Simulation summary

According to r²SCAN, Mg4PtSn (C2/c) (remark: metallic, and in good metals electrons carry most of the heat) has a bulk over shear modulus of 2.59, a longitudinal sound speed of 3.36 km/s, a transverse sound speed of 1.70 km/s, a mean sound speed of 1.90 km/s, a Debye temperature of 202 K and a minimum lattice thermal conductivity of 0.48 W/(m K).